First-principles data

rutile TiO2 with 2 Al for Ti and 1 O vacancy in 16 formula units, lowest arrangement found, (101) film at -1% biaxial strain, space group P1, the ideal rutile cell's axes, single domain at 0 K and fixed strain by LDA (remark: the same calculation in r2SCAN+rVV10 missed its lab check; the rutile cell can't hold a distortion that may lower it; functionals disagree over twofold along one direction; for one orientation of the dopants; the cell is polar, so this may be a frozen ferroelectric's response; undoped rutile TiO2 comes out much too soft) => lowest principal static permittivity 56.9, middle principal static permittivity 82.5, highest principal static permittivity 278
polar orthorhombic (Pca21) HfO2 with Al on 3.12% of the cation sites and V on 3.12% of the cation sites, stress-free, one quasi-random Hf30AlVO64 cell, single domain, axis 1 the long one and 3 along the polarization as counted from fluorite by LDA (remark: not checked against measurements) => piezoelectric constant e33 -1.69 C/m², piezoelectric constant e31 -2.20 C/m², piezoelectric constant e32 -1.74 C/m², piezoelectric constant e15 -0.30 C/m², piezoelectric constant e24 0.79 C/m²